With r²SCAN+rVV10, we obtain for RbK2PaS4 (P2/m) a nearest neighbours (Pa–S) of 2.54 Å, a nearest neighbours (K–S) of 3.06 Å and a nearest neighbours (Rb–S) of 3.18 Å.
With r2SCAN, we obtain for monoclinic Ac3GeZn (C2/m, #12) a nearest neighbours (Zn–Zn) of 2.76 Å, a nearest neighbours (Ac–Zn) of 3.12 Å and a nearest neighbours (Ac–Ge) of 3.28 Å.
Calculations on trigonal Cu2MnO4Sb (P-3m1, #164) with r²SCAN+U yield a nearest neighbours (Cu–O) of 1.79 Å, a nearest neighbours (Mn–O) of 2.13 Å and a nearest neighbours (Sb–O) of 2.29 Å.
Calculations on orthorhombic NiPd3 (Pmm2, #25) with r2SCAN yield a nearest neighbours (Ni–Pd) of 2.67 Å and a nearest neighbours (Pd–Pd) of 2.67 Å.
With r²SCAN+rVV10, we obtain for monoclinic At2Ba4SeTe (P2/m, #10) a nearest neighbours (Ba–Se) of 3.25 Å, a nearest neighbours (Ba–Te) of 3.38 Å and a nearest neighbours (Ba–At) of 3.59 Å.
Calculations on Fr5RbF6 (C2/m) with r2SCAN yield a nearest neighbours (Rb–F) of 2.90 Å and a nearest neighbours (Fr–F) of 3.02 Å.
Calculations on tetragonal AgB2Ca2Rh5 (P4/mbm, #127) with r2SCAN yield a nearest neighbours (Rh–B) of 2.15 Å, a nearest neighbours (Ca–B) of 2.77 Å and a nearest neighbours (Rh–Ag) of 2.79 Å.
With r²SCAN+rVV10, we obtain for rhombohedral AsBi2Sb (R3m, #160) a nearest neighbours (Bi–As) of 2.82 Å and a nearest neighbours (Bi–Sb) of 2.94 Å.
Calculations on tetragonal CuGa4Rh3Sr2 (P-4m2, #115) with r2SCAN yield a nearest neighbours (Cu–Ga) of 2.50 Å, a nearest neighbours (Rh–Ga) of 2.50 Å and a nearest neighbours (Sr–Ga) of 3.30 Å.
Calculations on Ag6Au5Sb (C2/m) with r2SCAN yield a nearest neighbours (Ag–Au) of 2.88 Å and a nearest neighbours (Au–Sb) of 2.94 Å.
With r2SCAN, we obtain for monoclinic Cr9Si4Ti3 (Pm, #6) a nearest neighbours (Cr–Cr) of 2.26 Å, a nearest neighbours (Ti–Cr) of 2.26 Å and a nearest neighbours (Cr–Si) of 2.52 Å.
With r2SCAN, we obtain for tetragonal Al4Ba2Ga3Sn (P-4m2, #115) a nearest neighbours (Ga–Al) of 2.61 Å, a nearest neighbours (Al–Sn) of 2.76 Å and a nearest neighbours (Ba–Al) of 3.55 Å.
With r²SCAN+U, we obtain for CoV2O6 (C2/c) a nearest neighbours (V–O) of 1.65 Å and a nearest neighbours (Co–O) of 2.02 Å.
Calculations on tetragonal Al3Mn2Ni (P4/mmm, #123) with r2SCAN yield a nearest neighbours (Ni–Al) of 2.48 Å and a nearest neighbours (Mn–Al) of 2.65 Å.
Calculations on monoclinic C13H10BrNO (P2_1, #4) with r²SCAN+rVV10 yield a nearest neighbours (H–O) of 1.01 Å, a nearest neighbours (C–H) of 1.08 Å, a nearest neighbours (C–N) of 1.30 Å, a nearest neighbours (C–O) of 1.34 Å, a nearest neighbours (C–C) of 1.38 Å and a nearest neighbours (C–Br) of 1.91 Å.
With r2SCAN, we obtain for VNi2Pt (I-4m2) a nearest neighbours (Ni–Pt) of 2.56 Å and a nearest neighbours (V–Ni) of 2.56 Å.